Calculated properties

Ca3Nb4O12F2 (C2/c, monoclinic) / r2SCAN / bulk modulus B 109 GPa
Li6SrHf2Zr2N8 (R-3m, rhombohedral) / r2SCAN / bulk modulus B 149 GPa
PdPt3Pb4 (P21/m, monoclinic) / r2SCAN / bulk modulus B 98 GPa
CeTh3O8 (Pm-3m, cubic) / r2SCAN / bulk modulus B 196 GPa
PtGeSi (F-43m) / r2SCAN / bulk modulus B 145 GPa
CsRbSn2I6 (P21/m, monoclinic) / r2SCAN+rVV10 / bulk modulus B 17 GPa
BaCuGeN (P4/nmm, tetragonal) / PBEsol / bulk modulus B 80 GPa
Al3Mo8N16 (R-3m, rhombohedral) / r2SCAN / bulk modulus B 307 GPa
SrYMgTaO6 (P21) / r2SCAN / bulk modulus B 154 GPa
La10Mg5Ga2Ge3O29 (P1, triclinic) / r2SCAN+U / bulk modulus B 154 GPa
YZrNi2 (Pmn21) / r2SCAN / bulk modulus B 109 GPa
ZnSc3InGa4TiO15 (P21, monoclinic) / r2SCAN / bulk modulus B 191 GPa
In4Se3S3 (I41md) / r2SCAN+rVV10 / bulk modulus B 54 GPa
CuAg3Au3Ga2 (P-62m, hexagonal) / r2SCAN / bulk modulus B 119 GPa
CdBeSeS (Cc, monoclinic) / r2SCAN+rVV10 / bulk modulus B 72 GPa
Ca2Sc2O5 (R-3m, rhombohedral) / r2SCAN+rVV10 / bulk modulus B 107 GPa
NaAu3TiTe4 (P-43m, cubic) / r2SCAN+rVV10 / bulk modulus B 43 GPa
CdBeS2 (Pna21) / r2SCAN / bulk modulus B 76 GPa
V2Re (P-3m1, trigonal) / r2SCAN / bulk modulus B 269 GPa
Hf2Zr5B4N4 (R-3m, rhombohedral) / PBEsol / bulk modulus B 241 GPa
Cs5Ir14O28 (P-6, hexagonal) / r2SCAN / bulk modulus B 47 GPa
LuO(OH) (I4/m, tetragonal) / r2SCAN / bulk modulus B 74 GPa
PtAg3 (P63/mmc, hexagonal) / r2SCAN / bulk modulus B 135 GPa
Nb15MnC16 (Im-3m, cubic) / r2SCAN / bulk modulus B 294 GPa